Calculated properties

Compound, Space group, Method, Remark, Result
Cs3AuF2, Pmc21, r²SCAN+rVV10, -, electron m* (∥ a) 0.24 m_e; effective electron mass in the c direction 0.92 m_e; effective electron mass in the b direction 18 m_e
BaAgAuSiTe4, C2, r²SCAN+rVV10, elastically unstable, elastic stiffness C11 62.5 GPa; elastic stiffness C12 19.7 GPa; elastic stiffness C13 23.8 GPa; elastic stiffness C22 34.8 GPa; elastic stiffness C23 20.1 GPa; elastic stiffness C33 60.4 GPa
ScIBr2, C2/m, r²SCAN with spin–orbit coupling, -, spin-splitting energy ΔE (VB) 0.00 meV; valence-band linear Rashba/Dresselhaus spin-splitting coefficient 0.00 eV Å; SOC-induced conduction-band spin splitting 0.00 meV; coefficient α of the linear-in-k spin splitting in the conduction band 0.00 eV Å
Zn4Ga3, Immm, r2SCAN, -, hyperbolic bandwidth 0.00 eV; average interband ε₂ between 800 and 2500 nm 41
BaPaZnP3, P21/m, HSE06, -, "calculated smallest direct band-gap energy E_g,dir 1.35 eV; calculated E_g^SOC 1.29 eV; calculated min. direct gap (incl. SOC) 1.34 eV"
KBaScCl6, P-31c, r²SCAN+rVV10 shifted to the HSE06 gap, -, RI (long-wavelength limit) 1.67; ε_inf 2.79; real part of the complex refractive index at 589 nm 1.69; long-wavelength Δn 0.028; birefringence at 589 nm 0.029; Abbe number 37
NaZn4As3, R-3m, r²SCAN with spin–orbit coupling, -, r2SCAN E_g w/ SOC 0.31 eV
Y2Ni3GaSn4, P-4m2, r2SCAN, -, ρλ along the worst axis 33.8 ×10⁻¹⁶ Ω m²